DFT results

gaseous RuH(CO)2, name: dicarbonylhydridoruthenium / ωB97M-V without VV10//ωB97X-D3(BJ) (remark: not checked against measurements) / electronic contribution to the mean static polarizability: 10.8 Å^3
gaseous TaCl4Br, name: bromotetrachlorotantalum / ωB97M-V without VV10//ωB97X-D3(BJ) (remark: not checked against measurements) / electronic contribution to the mean static polarizability: 18.3 Å^3